Simulation summary

Task: estimate the r2SCAN result for Pb substituting for Al in Fe5Al3 [Im-3m] (1 in 12) (remark: doubtful: the cells may differ in a second way, such as a distortion that only some of them made, so their differences needn't come from the stated change).
Answer: density of states within about 0.4 eV of the Fermi level 0.658 states/eV per atom, spin polarisation near the Fermi level -46.42 %, net spin moment of the cell 48.46 μB and largest spin moment on one atom 2.779 μB

Q: What does sX-LDA give for ordered Sc0.4In0.4Ga0.2N [Immm]?
A: The computed band gap is 1.72 eV.